{"compound": "β-Si3N4(0001) surface terminated with 6.0 OH nm⁻² and 6.0 NH nm⁻²", "system": "reaction N-H* + Ru(C6H6)(chd) → N-Ru(C6H6)(chd·H)* (Ru(C6H6)(chd) = (benzene)(1,3-cyclohexadiene)ruthenium), simulation cell cross-section 1.50 nm²", "method": "HSE06-D3(BJ)//r2SCAN+rVV10", "remark": "not checked against measurements; other bonds change too; the path runs on past a lower product; the slab has a lower form", "final-state energy with products adsorbed, relative to reactants at infinite separation [eV]": 1.83}
{"compound": "clean Cu(111)", "system": "reaction C4H7O2* + H2O → nPrCOOH + OH* at a full inhibitor layer of butanoic acid (bound by nPrCOOH → C4H7O2* + ½ H2; 6.1 per nm²), simulation cell cross-section 1.48 nm²", "method": "optB88-vdW//r2SCAN+rVV10", "remark": "r2SCAN+rVV10 missed its lab check on layers' densities and losses", "final-state energy with products adsorbed, relative to reactants at infinite separation [eV]": -0.06, "overall energy change of reaction from isolated reactants to isolated products [eV]": 0.97, "overall reaction energy, separated reactants to separated products (annealed surface) [eV]": 0.45, "product desorption energy [eV]": 1.03}
{"compound": "dried amorphous SiO2, with strained, exposed Si and 1.4 free OH per nm²", "system": "reaction O-H* + Ru(tmm)(CO)3 → O-Ru(CO)3(tmm·H)* (Ru(tmm)(CO)3 = tricarbonyl(trimethylenemethane)ruthenium) at a full inhibitor layer of butanethiol (bound by BuSH → C4H9S* + H*; 0.7 per nm²), 1.45 nm² cell", "method": "r2SCAN+rVV10", "remark": "not checked against measurements; one patch of a glass that a learned potential made; the slab has a lower form", "final-state energy with products adsorbed, relative to reactants at infinite separation [eV]": -0.90}
{"compound": "clean W(110)", "system": "reaction MoCl5 → MoCl4* + Cl* at a full inhibitor layer of (dimethylamino)dimethyl(3,3,3-trifluoropropyl)silane (bound by SiMe2(C2H4CF3)(NMe2) → SiC6H13NF3* + CH3*; 1.3 per nm²), less one molecule per cell,, simulation cell cross-section 1.48 nm²", "method": "optB88-vdW//r2SCAN+rVV10", "remark": "not checked against measurements; other bonds change too", "final-state energy with products adsorbed, relative to reactants at infinite separation [eV]": -7.58}
{"compound": "bare (100) face of TiN", "system": "reaction Si2Cl6 → SiCl3* + SiCl3* at a full inhibitor layer of aniline (bound by aniline → C6H6N* + ½ H2; 4.5 per nm²), simulation cell cross-section 1.78 nm²", "method": "r2SCAN+rVV10", "remark": "not checked against measurements; a product has no bond to the surface, and might desorb; other bonds change too; the inhibitors move aside, over an unknown barrier", "final-state energy with products adsorbed, relative to reactants at infinite separation [eV]": 2.40}
{"compound": "clean Mo(110)", "system": "reaction MoO2Cl2 → MoOCl2* + O* at a full inhibitor layer of butanethiol (bound by BuSH → C4H9S* + ½ H2; 5.9 per nm²), less one molecule per cell,, simulation cell cross-section 1.54 nm²", "method": "r2SCAN+rVV10", "remark": "not checked against measurements", "final-state energy with products adsorbed, relative to reactants at infinite separation [eV]": -4.15}
{"compound": "bare Ru(0001)", "system": "reaction [C3H4F3S]* + Ru(tmm)(CO)3 → [C3H4F3S]Ru(tmm)(CO)2* + CO (Ru(tmm)(CO)3 = tricarbonyl(trimethylenemethane)ruthenium) at a full inhibitor layer of CF3C2H4SH (bound by CF3C2H4SH → C3H4SF3* + ½ H2; 5.7 per nm²), less one molecule per cell,, 1.57 nm² cell", "method": "r2SCAN+rVV10", "remark": "not checked against measurements; other bonds change too; the reference layer relaxed to a lower form", "final-state energy with products adsorbed, relative to reactants at infinite separation [eV]": -0.56}
{"compound": "native oxide of molybdenum, modeled as amorphous MoO3 with 4.1 OH per nm²", "system": "reaction [C4H9O3P]H* + Hf(NMe2)4 → [C4H9O3P]Hf(NMe2)3* + HNMe2 (Hf(NMe2)4 = tetrakis(dimethylamido)hafnium) at a full inhibitor layer of butylphosphonic acid (bound by BuPO3H2 + OH* → PC4H10O3* + H2O; 3.4 per nm²), simulation cell cross-section 1.46 nm²", "method": "rev-vdW-DF2//r2SCAN+rVV10", "remark": "not checked against measurements; a chelated product may be lower; may be too low, as electrons probably enter the slab's coarsely sampled conduction band; one patch of a glass that a learned potential made", "final-state energy with products adsorbed, relative to reactants at infinite separation [eV]": -2.48}
{"compound": "monoclinic HfO2(001) after amination to coverages of 3.8 nm⁻² bridging NH2 and 3.8 nm⁻² bridging OH", "system": "reaction [C6H6N]* + HfCl4 → Cl* + [C6H6N]HfCl3 at a full inhibitor layer of aniline (bound by aniline + NH2* → C6H6N* + NH3; 3.8 per nm²), simulation cell cross-section 1.06 nm²", "method": "ωB97M-V//r2SCAN+rVV10", "remark": "not checked against measurements; the slab has a lower form", "overall energy change of reaction from isolated reactants to isolated products [eV]": 1.15}
{"compound": "hydroxylated monoclinic ZrO2(-111), with 4.5 bridging OH per nm²", "system": "reaction Si(nPr)(OMe)3 → Si(nPr)(OMe)2* + OMe* (with one of the surface's OH pulled off it and onto the Si; Si(nPr)(OMe)3 = trimethoxy(propyl)silane), 1.33 nm² cell", "method": "optB88-vdW//r2SCAN+rVV10", "remark": "not checked against measurements", "final-state energy with products adsorbed, relative to reactants at infinite separation [eV]": -1.73}
{"compound": "Si0.5Ge0.5(100)-(2×1), with one H on each dimer atom", "system": "reaction Ge-H* + MoCl5 → Ge-Cl* + MoHCl4, 1.22 nm² cell", "method": "optB88-vdW//r2SCAN+rVV10", "remark": "not checked against measurements; one random arrangement of the alloy", "final-state energy with products adsorbed, relative to reactants at infinite separation [eV]": -0.73, "overall energy change of reaction from isolated reactants to isolated products [eV]": -0.04, "product desorption energy [eV]": 0.69}
{"compound": "OH-terminated amorphous Al2O3 (7.2 OH nm⁻²)", "system": "reaction O-H* + MoO2Cl2 → O-MoO2Cl* + HCl at a full inhibitor layer of pinacolborane (bound by HBpin + H* → BC6H12O2* + H2; 2.7 per nm²), less one molecule per cell,, simulation cell cross-section 1.11 nm²", "method": "HSE06-D3(BJ)//r2SCAN+rVV10", "remark": "not checked against measurements; one patch of a glass that a learned potential made; other bonds change too; the slab has a lower form", "final-state energy with products adsorbed, relative to reactants at infinite separation [eV]": -1.67, "overall energy change of reaction from isolated reactants to isolated products [eV]": -0.92}
{"compound": "amorphous WO3 with 4.1 × 10¹⁴ OH/cm² (model of W native oxide)", "system": "reaction [C4H9O3P]H* + Hf(NMe2)4 → [C4H9O3P]Hf(NMe2)3* + HNMe2 (Hf(NMe2)4 = tetrakis(dimethylamido)hafnium) at a full inhibitor layer of butylphosphonic acid (bound by BuPO3H2 + OH* → PC4H10O3* + H2O; 1.4 per nm²), less one molecule per cell,, simulation cell cross-section 1.46 nm²", "method": "rev-vdW-DF2//r2SCAN+rVV10", "remark": "not checked against measurements; may be too low, as electrons probably enter the slab's coarsely sampled conduction band; one patch of a glass that a learned potential made", "final-state energy with products adsorbed, relative to reactants at infinite separation [eV]": -2.64, "overall energy change of reaction from isolated reactants to isolated products [eV]": -1.64}
{"compound": "4H-SiC(0001), with one H on each top Si atom", "system": "reaction Si-H* + Hf(MeCp)2Me(OMe) → Si-OMe* + HfH(MeCp)2Me (Hf(MeCp)2Me(OMe) = methoxo(methyl)bis(methylcyclopentadienyl)hafnium), 0.98 nm² cell", "method": "ωB97M-V//r2SCAN+rVV10", "remark": "not checked against measurements; on the hexagonally stacked one of this polytype's two terraces", "final-state energy with products adsorbed, relative to reactants at infinite separation [eV]": -0.45, "overall energy change of reaction from isolated reactants to isolated products [eV]": 0.36, "product desorption energy [eV]": 0.82}
{"compound": "Si(100)-(2×1) surface with one OH and one H per dimer and all OH groups aligned on one side of the row", "system": "reaction O-H* + Ru(tmm)(CO)3 → O-Ru(CO)3(tmm·H)* (Ru(tmm)(CO)3 = tricarbonyl(trimethylenemethane)ruthenium), simulation cell cross-section 1.18 nm²", "method": "HSE06-D3(BJ)//r2SCAN+rVV10", "remark": "not checked against measurements", "final-state energy with products adsorbed, relative to reactants at infinite separation [eV]": -0.56}
{"compound": "OH-covered wurtzite CoO(0001) (5.7 bridging OH/nm²) as a model for the native oxide on Co", "system": "reaction Mo(C6H6)2 → Mo(C6H6)* + C6H6, simulation cell cross-section 1.40 nm²", "method": "HSE06-D3(BJ)//r2SCAN+rVV10", "remark": "not checked against measurements; a structure isn't fully relaxed", "final-state energy with products adsorbed, relative to reactants at infinite separation [eV]": 0.24, "overall energy change of reaction from isolated reactants to isolated products [eV]": 0.29}